Formula, System, Method, Net spin on the atom (in its Voronoi cell) [electrons]
silicon-I, "nitrogen–vacancy pair (NSi–VSi), charge 0, spin 1/2, about Cs symmetry, nucleus: Si with 3 Si at 2.33 to 2.34 Å, with the most spin", r²SCAN on HSE06 geometries, 0.527
3C-silicon carbide, "interstitial carbon (C_i), 3C polytype, charge +1, spin 1/2, about D2 symmetry, nucleus: Si with 4 C at 1.87 to 1.89 Å, 7.35 Å from the atom with the most spin, mean of 4 alike", DD-PBE0 on HSE06 geometries, 0.002